Relaxed structures from a DFT study of randomly placed Zr atoms on W sites in W (Im-3m); 6.0 per 100 lattice sites

They can include metastable forms, forms that only their symmetry keeps from distorting, and reference structures, such as a clean host or a free molecule. Many lattices were held, and may come from another functional. Learned potentials proposed many of the starting structures, and made any amorphous part.

A periodic cell (188 W and 12 Zr atoms), relaxed in PBEsol with the lattice free:
200
Lattice="-3.1572 -6.3187 -12.6425 3.1591 -12.6351 6.3197 -14.2229 -1.5789 4.7445" pbc="T T T"
W -4.74 -7.883 -11.052
W -6.295 -6.339 -9.451
W -3.15 -6.321 -9.482
W -6.345 -9.452 -9.45
W -3.138 -9.448 -9.441
W -1.55 -14.191 -7.886
W -7.895 -11.042 -7.891
W -4.731 -11.039 -7.883
W -1.567 -11.05 -7.887
W -14.213 -7.88 -7.887
W -11.051 -7.892 -7.907
W -7.896 -7.899 -7.896
W -4.74 -7.892 -7.893
W -1.581 -7.901 -7.899
W -4.735 -4.757 -7.895
W -6.322 -15.79 -6.314
W -3.128 -15.767 -6.332
W -12.617 -12.656 -6.285
W -9.493 -12.609 -6.294
W -6.294 -12.605 -6.286
W -3.15 -12.619 -6.315
W -12.612 -9.46 -6.292
W -9.471 -9.476 -6.326
W -6.32 -9.469 -6.313
W -3.159 -9.475 -6.308
W -15.813 -9.444 -6.292
W -12.664 -6.334 -6.342
W -9.457 -6.34 -6.34
W -6.312 -6.327 -6.312
W -3.162 -6.334 -6.333
W -1.572 -14.208 -4.757
W -1.583 -11.052 -4.755
W -11.06 -7.915 -4.762
W -7.895 -7.902 -4.756
W -1.587 -7.905 -4.753
W -1.585 -4.751 -4.759
W -7.903 -17.376 -4.737
Zr -4.74 -17.375 -4.73
W -1.566 -17.371 -4.733
W -14.205 -14.206 -4.731
W -11.061 -14.203 -4.729
W -7.906 -14.209 -4.728
W -4.74 -14.202 -4.728
W -14.21 -11.054 -4.723
W -11.049 -11.06 -4.74
W -4.738 -11.055 -4.737
W -7.896 -11.049 -4.738
W -14.223 -7.896 -4.733
W -4.741 -7.903 -4.741
W -4.741 -4.755 -4.743
W -7.887 -4.741 -4.747
W -9.48 -18.942 -3.161
W -12.633 -15.783 -3.152
W -9.488 -15.794 -3.158
W -3.162 -15.792 -3.154
W 0.026 -15.822 -3.186
W -9.482 -12.644 -3.158
W -6.333 -12.626 -3.15
W -3.19 -12.605 -3.186
W 0.025 -12.613 -3.208
W -12.649 -9.484 -3.154
W -9.482 -9.493 -3.181
W -6.318 -9.476 -3.169
W -3.161 -9.475 -3.164
W -0.006 -9.473 -3.177
W -15.802 -6.333 -3.163
W -9.458 -6.338 -3.155
W -6.316 -6.319 -3.167
W -3.187 -6.346 -3.196
W -3.189 -3.147 -3.179
W -6.344 -18.975 -3.141
W -6.352 -15.771 -3.136
W -12.637 -12.631 -3.149
W -12.67 -6.346 -3.147
W -6.324 -3.167 -3.15
W -14.216 -20.504 -1.567
W -14.206 -17.366 -1.573
W -11.062 -17.369 -1.577
W -7.906 -17.374 -1.588
W -4.74 -17.379 -1.57
W -14.218 -14.213 -1.589
W -11.061 -14.226 -1.581
W -7.906 -14.219 -1.584
W -4.764 -14.213 -1.57
Zr -1.596 -14.229 -1.594
W -14.23 -11.056 -1.577
W -11.084 -11.091 -1.607
W -7.879 -11.085 -1.602
W -4.747 -11.05 -1.586
W -1.607 -11.024 -1.618
W -14.238 -7.901 -1.589
W -11.113 -7.906 -1.634
W -7.85 -7.898 -1.636
W -4.731 -7.903 -1.587
W -1.579 -7.906 -1.601
W -14.222 -4.753 -1.587
W -11.084 -4.718 -1.597
W -7.88 -4.711 -1.598
W -4.754 -4.741 -1.585
Zr -1.588 -4.737 -1.591
W -1.588 -1.564 -1.573
W -12.647 -18.941 0.009
W -12.64 -15.794 -0.008
W -9.503 -15.776 -0.023
W -6.306 -15.773 -0.016
W -3.182 -15.824 0.032
W 0.023 -15.841 0.014
W -12.648 -12.642 -0.008
W -9.486 -12.644 -0.006
W -6.33 -12.636 -0.001
W -3.206 -12.613 0.022
Zr 0.004 -12.633 0.005
W -12.663 -9.484 0.004
Zr -9.482 -9.484 -0.005
W -6.306 -9.484 -0.01
W -3.168 -9.483 -0.017
W -0.007 -9.477 -0.018
W -3.208 -6.371 -0.009
W 0.047 -6.364 -0.007
W -12.656 -6.319 -0.008
Zr -9.481 -6.313 0.001
W -6.32 -6.314 -0.009
W -9.48 -3.15 0.002
W -6.334 -3.16 0.003
W -3.22 -3.117 0.004
W 0.041 -3.1 0.003
W -14.217 -7.919 1.548
W -14.211 -4.724 1.546
W -11.066 -17.373 1.578
Zr -7.9 -17.378 1.572
W -1.609 -14.251 1.619
W -11.054 -14.219 1.565
W -7.9 -14.211 1.571
W -4.75 -14.213 1.59
W 1.6 -14.247 1.6
W -11.083 -11.089 1.591
W -7.879 -11.082 1.597
W -4.754 -11.062 1.57
W -1.635 -11.058 1.579
W -11.108 -7.906 1.627
W -7.856 -7.896 1.631
W -4.738 -7.902 1.565
W -1.599 -7.881 1.554
W -11.079 -4.716 1.599
W -7.875 -4.71 1.605
W -4.75 -4.736 1.586
Zr -1.584 -4.728 1.59
W -7.899 -1.578 1.585
W -4.747 -1.585 1.586
W -12.61 -15.818 3.135
W -12.621 -12.611 3.124
W -6.348 -9.502 3.145
W -3.155 -9.508 3.129
W -12.652 -6.345 3.142
W -6.338 -6.296 3.145
W -12.66 -3.137 3.147
W -9.458 -3.122 3.149
W -9.493 -15.784 3.177
W -6.299 -15.764 3.176
W -3.177 -12.652 3.165
W -9.472 -12.638 3.151
W -6.321 -12.634 3.154
W -0.009 -12.645 3.174
W -12.644 -9.484 3.16
W -9.491 -9.484 3.174
Zr -0.001 -9.478 3.156
W -9.458 -6.331 3.158
W -3.164 -6.313 3.172
W 0.033 -6.322 3.191
W -6.325 -3.158 3.163
W -11.064 -14.24 4.718
W -7.87 -14.225 4.72
W -4.733 -14.211 4.746
W -4.746 -11.069 4.737
W -11.073 -11.033 4.719
W -7.882 -11.035 4.726
Zr -4.75 -7.895 4.745
W -1.588 -14.224 4.751
W -1.601 -11.083 4.763
W 1.606 -11.07 4.772
W -11.048 -7.9 4.761
W -7.907 -7.892 4.763
W -1.594 -7.873 4.767
Zr -11.046 -4.731 4.753
W -7.889 -4.73 4.753
W -9.48 -15.803 6.323
W -3.179 -12.659 6.303
W -12.602 -12.634 6.321
Zr -9.464 -12.635 6.327
W -6.313 -12.638 6.319
W 0.025 -12.645 6.311
W -12.615 -9.45 6.302
W -9.48 -9.469 6.332
W -6.347 -9.491 6.347
W -12.648 -6.326 6.358
W -11.074 -14.236 7.933
W -7.875 -14.219 7.927
W -11.068 -11.035 7.927
W -7.877 -11.023 7.926
W -9.473 -12.626 9.502

A periodic cell (188 W and 12 Zr atoms), relaxed in PBEsol with the lattice free:
200
Lattice="0.0079 -6.3209 -12.6503 -12.6387 -6.3101 3.1651 -6.3218 12.6319 -6.3163" pbc="T T T"
W -6.321 6.285 -18.92
W -7.871 4.735 -17.361
W -15.78 -0.018 -15.765
Zr -12.621 -0.007 -15.788
W -9.45 -0.005 -15.794
W -6.307 0.013 -15.793
W -3.164 0.014 -15.795
W -9.442 3.139 -15.768
W -12.648 3.152 -15.762
W -6.299 3.157 -15.792
W -6.306 6.315 -15.793
W -17.372 -1.583 -14.2
W -14.237 -1.599 -14.186
W -11.031 -1.588 -14.186
W -4.738 -1.553 -14.219
W -7.892 -1.549 -14.221
W -17.376 1.582 -14.197
W -14.229 1.603 -14.183
W -11.027 1.599 -14.179
W -7.884 1.584 -14.22
W -4.734 1.584 -14.219
W -11.055 4.742 -14.197
W -7.887 4.736 -14.212
W -6.338 6.285 -12.67
W -12.669 -6.278 -12.613
W -9.477 -6.272 -12.603
Zr -6.338 -6.307 -12.641
W -3.095 -6.307 -12.631
W -15.789 -3.153 -12.639
W -12.634 -3.15 -12.632
W -9.488 -3.131 -12.635
W -6.344 -3.105 -12.617
W -3.135 -3.113 -12.621
W -15.797 0 -12.627
W -12.633 0.003 -12.62
W -9.469 0.006 -12.634
W -6.313 0.014 -12.639
W -3.156 0.014 -12.644
W -15.794 3.158 -12.636
W -12.635 3.161 -12.625
W -9.475 3.154 -12.63
W -6.317 3.15 -12.647
W -9.481 6.305 -12.639
W -14.223 -7.865 -11.053
W -14.216 -4.727 -11.058
W -17.37 -1.583 -11.062
W -11.056 -1.575 -11.052
W -7.897 -1.566 -11.064
W -4.736 -1.558 -11.058
W -17.377 1.578 -11.065
W -14.208 1.577 -11.053
W -11.052 1.574 -11.051
W -7.893 1.574 -11.066
W -4.736 1.572 -11.07
W -14.218 4.733 -11.067
W -11.06 4.721 -11.066
W -7.906 4.716 -11.066
W -4.736 4.715 -11.079
W -7.885 7.853 -11.089
W -11.067 -7.867 -11.04
W -7.924 -7.897 -11.018
Zr -4.713 -7.89 -11.038
W -11.069 -4.718 -11.048
W -7.928 -4.7 -11.027
W -4.707 -4.689 -11.023
W -1.561 -4.729 -11.046
W -14.215 -1.577 -11.05
W -12.64 -6.299 -9.472
W -9.49 -6.299 -9.462
W -15.793 -3.161 -9.488
W -12.635 -3.154 -9.481
W -9.477 -3.154 -9.486
W -3.153 -3.15 -9.483
W -6.318 -3.138 -9.472
W -15.77 -0.023 -9.507
W -12.629 -0.005 -9.478
W -9.476 -0.001 -9.487
W -6.319 -0.005 -9.487
W -3.16 -0.008 -9.494
W -12.628 3.145 -9.485
W -9.482 3.149 -9.482
W -6.341 3.12 -9.508
W -15.769 3.177 -9.503
W -12.643 6.301 -9.496
W -9.489 6.292 -9.489
W -6.359 6.296 -9.485
W -6.327 9.476 -9.455
W -12.649 -9.438 -9.444
W -9.462 -9.439 -9.445
W -6.34 -6.28 -9.436
W -3.123 -6.291 -9.442
W -14.215 -7.886 -7.904
W -11.061 -7.881 -7.892
W -7.903 -7.888 -7.885
W -14.217 -4.737 -7.904
W -11.057 -4.731 -7.906
W -7.9 -4.735 -7.895
W -4.736 -4.733 -7.898
W -1.58 -4.741 -7.914
W -14.206 -1.587 -7.907
W -11.054 -1.58 -7.916
W -7.897 -1.583 -7.917
W -4.737 -1.582 -7.919
W -1.575 -1.582 -7.927
Zr -17.366 1.568 -7.902
W -14.2 1.563 -7.896
W -11.054 1.565 -7.911
W -7.902 1.571 -7.916
W -4.736 1.56 -7.915
W -17.357 4.715 -7.929
W -14.227 4.706 -7.935
W -11.033 4.693 -7.932
W -7.903 4.726 -7.904
Zr -4.74 4.728 -7.905
W -11.05 7.87 -7.917
W -7.874 7.86 -7.867
W -0.009 -3.148 -6.362
W -3.163 -0.002 -6.353
W -12.634 -9.468 -6.322
W -12.635 -6.309 -6.327
W -9.476 -6.319 -6.326
W -6.313 -6.314 -6.317
W -15.773 -3.186 -6.346
W -12.631 -3.157 -6.335
W -9.48 -3.165 -6.338
W -6.324 -3.157 -6.336
W -3.165 -3.16 -6.345
W -15.743 -0.009 -6.321
W -12.623 -0.008 -6.336
W -9.475 -0.001 -6.346
W -6.314 -0.01 -6.346
W -12.627 3.132 -6.323
W -6.341 3.133 -6.31
W -3.146 3.135 -6.312
W -15.769 3.165 -6.294
W -9.479 3.152 -6.324
W -15.776 6.29 -6.346
Zr -12.629 6.299 -6.325
W -9.464 6.301 -6.317
W -6.337 6.333 -6.285
W -9.439 9.444 -6.325
W -6.302 9.465 -6.292
W -11.055 -7.892 -4.757
W -4.763 -4.768 -4.782
W -14.212 -4.737 -4.756
W -11.059 -4.749 -4.767
W -7.904 -4.749 -4.76
W -11.083 -1.604 -4.786
W -7.879 -1.602 -4.784
W -4.76 -1.567 -4.793
W -1.583 -1.58 -4.805
W -11.078 1.588 -4.769
W -7.884 1.605 -4.779
W -4.746 1.581 -4.763
W -1.61 1.604 -4.784
W -14.218 -1.581 -4.748
W -17.365 1.581 -4.718
W -14.21 1.564 -4.732
W -17.355 4.709 -4.697
W -14.253 4.677 -4.732
W -11.002 4.689 -4.735
W -7.884 4.745 -4.732
W -4.741 4.744 -4.728
W -14.261 7.936 -4.73
W -11.001 7.931 -4.721
W -7.872 7.891 -4.721
W -4.738 7.9 -4.721
W -12.643 -6.319 -3.187
W -9.479 -6.324 -3.188
W -12.658 -3.18 -3.202
W -9.453 -3.198 -3.195
W -6.319 -3.178 -3.189
Zr -3.156 -3.176 -3.178
W -12.672 0.024 -3.187
Zr -9.478 0.013 -3.178
W -6.333 -0.017 -3.21
W -3.148 -0.01 -3.202
W -9.483 3.176 -3.153
W -6.343 3.202 -3.177
W -3.162 3.202 -3.179
W -15.789 0.026 -3.124
W -15.8 3.158 -3.141
W -12.646 3.153 -3.149
W -11.043 -4.727 -1.625
W -7.909 -4.74 -1.622
W -14.237 -1.567 -1.57
Zr -11.088 -1.577 -1.568
W -7.904 -1.627 -1.578
W -4.731 -1.588 -1.602
W -14.235 1.582 -1.568
W -7.914 1.648 -1.581
Zr -4.732 1.611 -1.59
W -1.604 1.619 -1.553
W -1.56 -1.591 -1.536
W -11.098 1.622 -1.548
Zr -12.644 -6.325 -0.014
W -9.448 -3.151 0.01
W -6.326 -3.185 -0.026
W -12.694 -3.131 0.003
Zr -11.063 -4.716 1.606

A periodic cell (188 W and 12 Zr atoms), relaxed in PBEsol with the lattice free:
200
Lattice="-0.001 12.6339 6.3129 0.001 6.3205 -12.6327 -15.8169 0.0005 0.0014" pbc="T T T"
W -14.206 7.875 -11.079
W -11.061 7.898 -11.054
W -7.913 7.895 -11.065
W -4.753 7.879 -11.059
W -1.598 7.869 -11.087
W -15.81 6.302 -9.474
W -12.647 6.323 -9.475
W -9.497 6.319 -9.481
W -6.334 6.311 -9.494
W -3.166 6.301 -9.485
W -3.183 9.419 -9.475
Zr -15.797 9.461 -9.489
W -12.63 9.474 -9.467
W -9.497 9.475 -9.477
W -6.369 9.458 -9.452
W -6.366 12.669 -9.438
W -7.924 4.722 -7.921
W -4.724 4.712 -7.926
W -1.581 4.732 -7.891
W -14.26 4.752 -7.913
W -11.053 4.772 -7.912
W -14.201 7.866 -7.877
W -11.065 7.905 -7.898
W -7.934 7.923 -7.922
W -4.736 7.908 -7.92
W -1.601 7.854 -7.874
W -14.159 11.049 -7.887
W -11.047 11.05 -7.894
W -7.917 11.068 -7.898
W -4.775 11.068 -7.881
Zr -1.608 11.059 -7.895
W -14.222 14.231 -7.944
W -11.034 14.197 -7.923
W -7.905 14.222 -7.904
W -4.768 14.234 -7.893
W -1.621 14.269 -7.943
Zr -12.653 3.161 -6.312
W -0.011 3.153 -6.304
W -12.655 6.332 -6.321
W -9.501 6.32 -6.319
Zr -6.33 6.317 -6.335
W -3.151 6.305 -6.336
W 0.001 6.303 -6.314
W -15.783 9.43 -6.275
W -3.195 9.446 -6.289
W -12.63 9.473 -6.307
W -9.492 9.477 -6.322
W -6.344 9.491 -6.313
Zr -15.791 12.638 -6.315
W -12.626 12.625 -6.318
W -9.484 12.636 -6.327
W -6.347 12.643 -6.31
W -3.239 12.641 -6.305
W -15.802 15.844 -6.346
Zr -12.64 15.803 -6.321
W -9.477 15.805 -6.323
W -6.338 15.796 -6.319
W -3.2 15.832 -6.341
W -6.33 18.934 -6.327
W -11.08 11.022 -4.756
W -7.888 11.039 -4.759
W -7.88 14.242 -4.761
W -7.93 4.712 -4.723
W -4.723 4.71 -4.734
W -1.574 4.734 -4.746
W -14.255 4.759 -4.726
W -11.053 4.758 -4.721
W -14.228 7.893 -4.735
W -11.078 7.893 -4.746
W -7.939 7.909 -4.719
W -4.724 7.924 -4.732
W -1.568 7.878 -4.73
W -14.206 11.023 -4.697
W -1.611 11.013 -4.692
W -4.76 11.065 -4.731
W -14.225 14.221 -4.69
W -11.055 14.215 -4.744
W -4.76 14.219 -4.737
Zr -1.6 14.229 -4.726
W -14.252 17.402 -4.725
W -11.043 17.406 -4.727
W -7.903 17.382 -4.747
W -4.753 17.374 -4.75
W -1.592 17.385 -4.742
W -6.355 3.121 -3.184
W -3.139 3.127 -3.192
W -15.81 3.159 -3.156
W -12.651 3.151 -3.151
W -9.495 3.158 -3.151
W -15.797 6.312 -3.166
W -12.651 6.32 -3.167
W -9.512 6.309 -3.159
W -6.387 6.315 -3.203
W -3.105 6.315 -3.212
W -12.654 9.476 -3.162
W -9.501 9.46 -3.158
W -6.352 9.507 -3.173
W -3.141 9.497 -3.168
Zr -9.484 12.633 -3.156
W -6.325 12.647 -3.154
W -12.647 15.797 -3.159
W -9.483 15.808 -3.158
W -6.332 15.795 -3.165
W -15.805 9.464 -3.139
W -15.789 12.613 -3.11
W -12.648 12.628 -3.149
W -3.19 12.624 -3.12
W -15.806 15.816 -3.131
W -3.191 15.815 -3.138
W -14.233 1.576 -1.58
W -11.071 1.574 -1.57
W -7.916 1.572 -1.579
W -4.747 1.559 -1.586
W -1.576 1.574 -1.59
W -14.248 4.713 -1.608
W -11.053 4.708 -1.596
W -7.928 4.729 -1.58
Zr -4.748 4.727 -1.583
W -1.563 4.73 -1.602
W -14.25 7.923 -1.604
W -11.051 7.91 -1.603
W -7.922 7.895 -1.568
Zr -4.749 7.909 -1.572
W -1.567 7.902 -1.58
W -11.096 11.035 -1.554
W -7.891 11.039 -1.552
W -14.239 11.059 -1.567
W -4.74 11.075 -1.579
W -1.577 11.06 -1.56
W -14.261 14.194 -1.576
W -11.064 14.216 -1.567
W -7.877 14.231 -1.556
W -4.744 14.211 -1.577
W -1.592 14.217 -1.559
W -12.653 0.012 0.002
W -9.488 0.006 -0.001
W -0.005 0.011 -0.008
W -12.647 3.149 0.001
W -6.386 3.097 -0.001
W -3.117 3.097 -0.014
W -15.801 3.156 -0.022
W -9.503 3.153 0
W -15.796 6.325 -0.02
Zr -12.647 6.32 -0.005
W -9.506 6.317 0.001
W -6.415 6.35 0.033
W -3.078 6.35 0.017
W -15.812 9.487 -0.004
W -12.649 9.491 -0.005
W -9.495 9.477 0.003
W -6.357 9.52 0.027
W -3.14 9.522 0.022
W -12.656 12.628 0.007
W -9.487 12.628 0.015
W -6.324 12.644 0.006
W -3.165 12.647 0.012
W -0.005 12.631 0.011
W -9.483 15.789 0.006
W -6.327 15.778 -0.011
W -3.166 15.788 -0.004
W -1.594 4.767 1.534
W -14.221 4.735 1.566
W -11.043 4.717 1.6
W -7.923 4.738 1.58
Zr -4.759 4.738 1.585
W -14.252 7.934 1.579
W -11.047 7.925 1.594
W -7.915 7.909 1.587
W -4.746 7.921 1.602
W -1.578 7.926 1.564
W -14.235 11.063 1.571
W -11.068 11.06 1.579
W -7.909 11.057 1.587
W -4.749 11.068 1.581
W -1.583 11.065 1.577
W -14.258 14.192 1.604
W -11.048 14.193 1.61
W -7.9 14.205 1.586
W -4.748 14.201 1.572
W -1.594 14.215 1.58
W -15.779 6.366 3.111
W -12.652 9.484 3.148
W -0.001 9.501 3.133
W -12.632 6.321 3.157
W -9.493 6.319 3.159
W -3.176 6.378 3.159
W -9.489 9.481 3.153
W -6.332 9.488 3.166
W -3.17 9.503 3.152
W -15.814 12.641 3.156
W -12.652 12.635 3.158
W -9.496 12.637 3.162
W -6.333 12.626 3.155
W -3.166 12.63 3.157
W -14.256 11.089 4.708
W -11.045 11.077 4.71
W -7.901 11.056 4.736
W -4.748 11.055 4.734
W -1.591 11.074 4.727
W -3.167 12.625 6.309
